Computed values

hexagonal AlLa₃S₇Zn [P6₃, hexagonal] | a calculation of effective masses (r²SCAN on HSE06's structure, without spin-orbit coupling) | absolute CBM offset between spin channels 0.00 eV | interband spacing to the next-higher band at the electron band edge 0.26 eV | minimum energy spacing between the highest and second-highest valence bands near the band edge 0.00 eV | minimum eigenvalue of the hole effective-mass tensor 1.18 m_e | hole effective mass in the heaviest direction 1.80 m_e | depth of the highest opposite-spin valence state below the valence band maximum 0.00 eV
orthorhombic Ga₆La₄O₁₅ [Ima2, orthorhombic] | a calculation of effective masses (r²SCAN on HSE06's structure, without spin-orbit coupling) | absolute CBM offset between spin channels 0.00 eV | interband spacing to the next-higher band at the electron band edge 1.26 eV | minimum energy spacing between the highest and second-highest valence bands near the band edge 0.00 eV | minimum eigenvalue of the hole effective-mass tensor 7.37 m_e | hole effective mass in the heaviest direction 24.74 m_e | depth of the highest opposite-spin valence state below the valence band maximum 0.00 eV
monoclinic HfIn₂S₃ [P2₁/m, monoclinic] | a calculation of effective masses (r²SCAN on HSE06's structure, without spin-orbit coupling) | absolute CBM offset between spin channels 0.00 eV | interband spacing to the next-higher band at the electron band edge 0.20 eV | minimum energy spacing between the highest and second-highest valence bands near the band edge 1.31 eV | minimum eigenvalue of the hole effective-mass tensor 0.15 m_e | hole effective mass in the heaviest direction 1.24 m_e | depth of the highest opposite-spin valence state below the valence band maximum 0.00 eV
rhombohedral GePb₄Te₅ [R-3m, rhombohedral] | r2SCAN | absolute CBM offset between spin channels 0.00 eV | interband spacing to the next-higher band at the electron band edge 0.30 eV | minimum energy spacing between the highest and second-highest valence bands near the band edge 0.16 eV | minimum eigenvalue of the hole effective-mass tensor 0.14 m_e | hole effective mass in the heaviest direction 0.66 m_e | depth of the highest opposite-spin valence state below the valence band maximum 0.00 eV
tetragonal Al₂MgN₄Si [I-42m, tetragonal] | a calculation of effective masses (r²SCAN on HSE06's structure, without spin-orbit coupling) | absolute CBM offset between spin channels 0.00 eV | interband spacing to the next-higher band at the electron band edge 0.94 eV | minimum energy spacing between the highest and second-highest valence bands near the band edge 0.22 eV | minimum eigenvalue of the hole effective-mass tensor 1.98 m_e | hole effective mass in the heaviest direction 2.89 m_e | depth of the highest opposite-spin valence state below the valence band maximum 0.00 eV
orthorhombic K₂MgO₄Si [Pca2₁, orthorhombic] | a calculation of effective masses (r²SCAN on HSE06's structure, without spin-orbit coupling) | absolute CBM offset between spin channels 0.00 eV | interband spacing to the next-higher band at the electron band edge 1.10 eV | minimum energy spacing between the highest and second-highest valence bands near the band edge 0.00 eV | minimum eigenvalue of the hole effective-mass tensor 8.38 m_e | hole effective mass in the heaviest direction 31.59 m_e | depth of the highest opposite-spin valence state below the valence band maximum 0.00 eV
rhombohedral CaPbTe₂ [R-3m, rhombohedral] | r2SCAN | absolute CBM offset between spin channels 0.00 eV | interband spacing to the next-higher band at the electron band edge 0.31 eV | minimum energy spacing between the highest and second-highest valence bands near the band edge 0.57 eV | minimum eigenvalue of the hole effective-mass tensor 0.28 m_e | hole effective mass in the heaviest direction 0.42 m_e | depth of the highest opposite-spin valence state below the valence band maximum 0.00 eV
CaSn4Te5 [I4/mmm] | r2SCAN | absolute CBM offset between spin channels 0.00 eV | interband spacing to the next-higher band at the electron band edge 0.12 eV | minimum energy spacing between the highest and second-highest valence bands near the band edge 0.20 eV | minimum eigenvalue of the hole effective-mass tensor 0.05 m_e | hole effective mass in the heaviest direction 0.25 m_e | depth of the highest opposite-spin valence state below the valence band maximum 0.00 eV
wurtzite-stannite Cu₂GeS₄Zn [Pmn2₁, orthorhombic] | a calculation of effective masses (r²SCAN on HSE06+D3's structure, without spin-orbit coupling) | absolute CBM offset between spin channels 0.00 eV | interband spacing to the next-higher band at the electron band edge 0.48 eV | minimum energy spacing between the highest and second-highest valence bands near the band edge 0.13 eV | minimum eigenvalue of the hole effective-mass tensor 0.42 m_e | hole effective mass in the heaviest direction 2.39 m_e | depth of the highest opposite-spin valence state below the valence band maximum 0.00 eV
cubic Mg₃O₄Zn [Pm-3m, cubic] | a calculation of effective masses (r²SCAN on HSE06's structure, without spin-orbit coupling) | absolute CBM offset between spin channels 0.00 eV | interband spacing to the next-higher band at the electron band edge 3.96 eV | minimum energy spacing between the highest and second-highest valence bands near the band edge 0.00 eV | minimum eigenvalue of the hole effective-mass tensor 0.92 m_e | hole effective mass in the heaviest direction 0.92 m_e | depth of the highest opposite-spin valence state below the valence band maximum 0.00 eV
monoclinic AgBi₂O₄Rb [C2/m, monoclinic] | r2SCAN | absolute CBM offset between spin channels 0.00 eV | interband spacing to the next-higher band at the electron band edge 1.18 eV | minimum energy spacing between the highest and second-highest valence bands near the band edge 0.56 eV | minimum eigenvalue of the hole effective-mass tensor 0.88 m_e | hole effective mass in the heaviest direction 4.29 m_e | depth of the highest opposite-spin valence state below the valence band maximum 0.00 eV